* rock-salt indium(II) selenide (space group Fm-3m): DFT-r2SCAN density of states within about 0.2 eV of the Fermi level 0.483 states/eV per atom, mean Fermi velocity 8.455 10⁵ m/s, Drude plasma energy (mean over directions) 6.544 eV, resistivity times mean free path, ρλ (mean over directions) 10.83 10⁻¹⁶ Ω m²
* rock-salt lanthanum monoselenide (space group Fm-3m), biaxially strained by +1% in the (001) plane: DFT-r2SCAN density of states within about 0.2 eV of the Fermi level 0.579 states/eV per atom, mean Fermi velocity 7.099 10⁵ m/s, Drude plasma energy (mean over directions) 5.585 eV, Drude plasma energy (in the basal plane) 5.532 eV, Drude plasma energy (along c) 5.689 eV, resistivity times mean free path, ρλ (mean over directions) 11.99 10⁻¹⁶ Ω m²
* rock-salt ZrN (space group Fm-3m), at 2.5 GPa: DFT (LDA) density of states within about 0.2 eV of the Fermi level 0.321 states/eV per atom, mean Fermi velocity 10.49 10⁵ m/s
* Zr$_3$Hf (space group Pm-3m): LDA (VWN) density of states within about 0.2 eV of the Fermi level 1.409 states/eV per atom, mean Fermi velocity 4.658 10⁵ m/s
* NaRhO$_2$ (space group R-3m): DFT-PBE density of states within about 0.2 eV of the Fermi level 0.160 states/eV per atom, mean Fermi velocity 1.478 10⁵ m/s
* TiRu$_2$Al (space group P4/mmm): DFT-r2SCAN density of states within about 0.2 eV of the Fermi level 0.577 states/eV per atom, mean Fermi velocity 4.376 10⁵ m/s
* titanium dihydride (space group P4$_2$/mnm): DFT-PBE density of states within about 0.2 eV of the Fermi level 0.335 states/eV per atom, energy relative to the fluorite structure 213.7 meV/atom
* Mo$_3$Ag (space group Pm-3m): DFT-PBEsol density of states within about 0.2 eV of the Fermi level 0.606 states/eV per atom, mean Fermi velocity 6.322 10⁵ m/s, shear modulus (Hill average) 97.35 GPa, Young's modulus (Hill average) 257.9 GPa, elastic constant C11 303.9 GPa, elastic constant C12 215.2 GPa
* cubic scandium mononitride, +1.6% strain applied along the [110] axis: DFT (LDA) density of states within about 0.2 eV of the Fermi level 0.035 states/eV per atom, energy relative to the unstrained cell 3.470 meV/atom, uniaxial stress, positive in tension 6.345 GPa
* D022 NbPd$_3$: DFT-r2SCAN density of states within about 0.2 eV of the Fermi level 0.441 states/eV per atom, mean Fermi velocity 4.829 10⁵ m/s
* hcp cadmium metal, under an applied pressure of 1 GPa: DFT-r2SCAN density of states within about 0.2 eV of the Fermi level 0.258 states/eV per atom
* LaMg$_3$ (space group Fm-3m): DFT-PBEsol density of states within about 0.2 eV of the Fermi level 0.526 states/eV per atom, Drude plasma energy (mean over directions) 4.053 eV, resistivity times mean free path, ρλ (mean over directions) 16.63 10⁻¹⁶ Ω m²
* CdSe (space group Fm-3m): WC (remark: doubtful) density of states within about 0.2 eV of the Fermi level 0.204 states/eV per atom
* γ-TiAl (space group P4/mmm), +2% uniaxial strain along [110]: DFT (LDA) density of states within about 0.2 eV of the Fermi level 0.916 states/eV per atom, mean Fermi velocity 3.680 10⁵ m/s, Drude plasma energy (mean over directions) 4.866 eV, resistivity times mean free path, ρλ (mean over directions) 8.696 10⁻¹⁶ Ω m², energy relative to the unstrained cell 2.293 meV/atom, uniaxial stress, positive in tension 2.356 GPa
* ε-hafnium(II) hydride: DFT-PBEsol density of states within about 0.2 eV of the Fermi level 0.168 states/eV per atom, mean Fermi velocity 5.022 10⁵ m/s, Drude plasma energy (mean over directions) 4.050 eV, Drude plasma energy (in the basal plane) 4.004 eV, Drude plasma energy (along c) 4.141 eV, resistivity times mean free path, ρλ (mean over directions) 18.66 10⁻¹⁶ Ω m²
* Heusler NbRu$_2$Al, under an applied pressure of 12 GPa: AM05 density of states within about 0.2 eV of the Fermi level 0.093 states/eV per atom
* TiAl3-type NbGa$_3$: revPBE density of states within about 0.2 eV of the Fermi level 0.156 states/eV per atom, mean Fermi velocity 3.541 10⁵ m/s
* fluorite-type AuGa$_2$, +1.2% strain applied along the [001] axis: WC density of states within about 0.2 eV of the Fermi level 0.308 states/eV per atom, mean Fermi velocity 11.30 10⁵ m/s, energy relative to the unstrained cell 0.292 meV/atom, uniaxial stress, positive in tension 0.419 GPa
* Ta$_2$RuAl (space group I4/mmm), using the Ta$_2$RuCu cell parameters: DFT-PBE density of states within about 0.2 eV of the Fermi level 0.934 states/eV per atom, mean Fermi velocity 4.227 10⁵ m/s
* CsCl-type LuAu: DFT-PBE density of states within about 0.2 eV of the Fermi level 0.479 states/eV per atom, mean Fermi velocity 7.146 10⁵ m/s, Drude plasma energy (mean over directions) 5.837 eV, resistivity times mean free path, ρλ (mean over directions) 11.56 10⁻¹⁶ Ω m²
* hexagonal ReB2 (space group P63/mmc), -1% uniaxial strain along [0001]: DFT-PBE density of states within about 0.2 eV of the Fermi level 0.210 states/eV per atom, energy relative to the unstrained cell 2.883 meV/atom, uniaxial stress, positive in tension -10.19 GPa
* Nb$_3$Sb (space group Pm-3n): MS2 (remark: doubtful) density of states within about 0.2 eV of the Fermi level 0.445 states/eV per atom
* L12 NbRh$_3$: DFT-PBEsol density of states within about 0.2 eV of the Fermi level 0.551 states/eV per atom, mean Fermi velocity 5.359 10⁵ m/s, shear modulus (Hill average) 164.7 GPa, Young's modulus (Hill average) 413.8 GPa, elastic constant C11 444.9 GPa, elastic constant C12 201.5 GPa
* WRuN (space group P4/nmm), using the TaRuN cell parameters: DFT (LDA) density of states within about 0.2 eV of the Fermi level 0.745 states/eV per atom
* HfTiN$_2$ (space group P-6m2): DFT-PBEsol density of states within about 0.2 eV of the Fermi level 0.264 states/eV per atom, mean Fermi velocity 5.128 10⁵ m/s, shear modulus (Hill average) 160.8 GPa, Young's modulus (Hill average) 404.9 GPa, elastic constant C11 544.7 GPa, elastic constant C12 155.9 GPa
* AlIrAgCu (space group P3m1): optB88-vdW density of states within about 0.2 eV of the Fermi level 0.417 states/eV per atom, mean Fermi velocity 6.606 10⁵ m/s
* TiAgPt$_2$ (space group P-6m2): DFT-r2SCAN density of states within about 0.2 eV of the Fermi level 0.750 states/eV per atom, mean Fermi velocity 4.674 10⁵ m/s, shear modulus (Hill average) 45.44 GPa, Young's modulus (Hill average) 124.9 GPa, elastic constant C11 238.5 GPa, elastic constant C12 132.3 GPa
* TiP-type zirconium monoarsenide, under an applied pressure of 16 GPa: DFT-PBE density of states within about 0.2 eV of the Fermi level 0.271 states/eV per atom
* BaZn$_2$Si$_2$ (space group I4/mmm): DFT (LDA) density of states within about 0.2 eV of the Fermi level 0.186 states/eV per atom
* Cu$_3$Sn (space group Fm-3m), using the Cu$_3$Al cell parameters: r2SCAN+SOC density of states within about 0.2 eV of the Fermi level 0.176 states/eV per atom, mean Fermi velocity 13.78 10⁵ m/s
* Ga$_2$PSb (space group P3m1), using the In$_2$PSb cell parameters: revPBE density of states within about 0.2 eV of the Fermi level 0.082 states/eV per atom
* Hf (space group Fm-3m): DFT-PBE density of states within about 0.2 eV of the Fermi level 1.495 states/eV per atom, mean Fermi velocity 4.436 10⁵ m/s, Drude plasma energy (mean over directions) 6.135 eV, resistivity times mean free path, ρλ (mean over directions) 6.365 10⁻¹⁶ Ω m²